We ran DFT-r2SCAN on CsPdTe (C2/m) and found that its density is 5.52 g/cm³, its energy above competing phases is -8 meV/atom, its cohesive energy is 3.18 eV/atom and its states at Fermi level is 0.28 per eV per atom.

We ran DFT-r2SCAN on the C interstitial in Pt₇Au (Fm-3m) and found that its binding energy of one added C atom is -1.30 eV, its volume that one added C atom takes up is 11.7 Å³ and its change of the cell's net moment with one C atom added is 0.00 μB.